First-principles data

Task: estimate the DFT-r2SCAN result for Mg$_{3}$Ni$_{4}$O$_{24}$ScTi$_{8}$ in R$\bar{3}$.
Answer: energy above the lowest-energy combination of other phases 44 meV atom⁻¹ and cohesion energy 6.21 eV/atom